Simulation summary

## AlRuFeTa (P4/nmm, no. 129)
DFT-r2SCAN results
bulk modulus: 247 GPa

## Zn15Be (P-6m2, no. 187)
r2SCAN+rVV10 results
bulk modulus: 95 GPa

## CuNi2H3 (I4/mmm, no. 139)
DFT-r2SCAN results
bulk modulus: 194 GPa

## ZnPb2CaTe2O12 (P-3, no. 147)
r2SCAN+rVV10 results
bulk modulus: 114 GPa

## ordered In0.5Ga0.5Sb (Pmc21, no. 26)
r2SCAN+rVV10 results
bulk modulus: 50 GPa

## Ge9N10 (P63/m, no. 176)
DFT-r2SCAN results
bulk modulus: 95 GPa

## Ti5C3O2 (C2/m, no. 12)
DFT-r2SCAN results
bulk modulus: 253 GPa

## beryllium molybdate (I-4, no. 82)
r2SCAN+rVV10 results
bulk modulus: 8 GPa

## RbK2TaO8 (I-42m, no. 121)
r2SCAN+rVV10 results
bulk modulus: 42 GPa

## ordered Cd0.8Zn0.2Te (R3m, no. 160)
r2SCAN+rVV10 results
bulk modulus: 44 GPa

## Al4Y3Si5 (R-3m, no. 166)
DFT-r2SCAN results
bulk modulus: 79 GPa

## TiSi5O12 (P2)
DFT-r2SCAN results
bulk modulus: 31 GPa